Simulation summary

cubic Ba2LaNbO6 in Fm-3m, with the lattice vectors of Ba2YNbO6 by HSE06@PBE -> computed minimum direct band gap 5.011 eV
InGaAlP3 in Pmm2 by PET-OMat-S (machine-learned potential) (remark: without LO-TO splitting) -> highest Γ-point phonon frequency 439 1/cm